According to PBEsol, the (10-10) face of wurtzite LiBr (7.2 Å film) has a surface energy γ of 0.18 J m⁻².
At the r2SCAN+SOC level, WPd3Cu2 (P4/mmm) shows an electronic DOS in a window of about ±0.2 eV centered on the Fermi energy of 0.531 states/eV per atom.
According to PBEsol, the (100) face of tetragonal intermetallic CoGa2 (I4/mmm) (7.9 Å film) has a work function Φ of 4.59 eV.
At the r²SCAN level, the point defect Rb_Ba in monoclinic BaMgSiS4 (P21/m) (1 in 4) (remark: doubtful) shows a substitution energy E_sub of 2.94 eV.
According to r²SCAN, monoclinic Ag5BiTe6 (silver bismuth telluride) (C2/m) has a formation energy of -0.06 eV atom⁻¹.
According to r²SCAN, the point defect V_Zn⁰ (site 1 of 4) in rhombohedral ZnO (zinc oxide) (R3m) (32-atom cell) (remark: doubtful: the moment doesn't fit the electron count, so bands are partly filled on this k-mesh) has a net μ_spin per cell of 1.754 Bohr magnetons and a largest single-site spin moment (m_max) of 0.401 Bohr magnetons.
According to r2SCAN+rVV10, the (10-10) face of hexagonal intermetallic Sr2RuGa3 (P63/mmc) (14.9 Å film) has a surface energy γ of 0.86 J m⁻².
At the r²SCAN level, tetragonal intermetallic SrMg2Rh2 (I4/mmm) shows an electronic DOS in a window of about ±0.4 eV centered on the Fermi energy of 0.477 states/eV per atom.
At the PET-MAD-S 1.6 (machine-learned potential) level, the (101) face of tetragonal Ti2IrGe2 (titanium iridium germanide) (P4/mnc) (9.6 Å film) shows a surface energy γ of 1.41 J m⁻².
At the vdW-DF3-opt2 level, tetragonal Li2La4AgAuO4Se4 (I-42m) shows a CBM effective mass of 0.26 m₀.
As measured, undoped CaAlSiN3 (Cmc21) has an optical gap of 5.3 eV (powder, absorption edge, approximate, diffuse reflection). According to r2SCAN+rVV10, the point defect O_i⁰ in monoclinic CaAlSiN3 (P21) (36-atom cell) has a theoretical largest gap near EF of 4.091 eV and a theoretical HOMO-LUMO gap of 4.091 eV.
According to PET-OMat-S (machine-learned potential), the (100) face of orthorhombic intermetallic Rh3Ga (Pmmn) (8.7 Å film) has a surface energy γ of 1.58 J m⁻².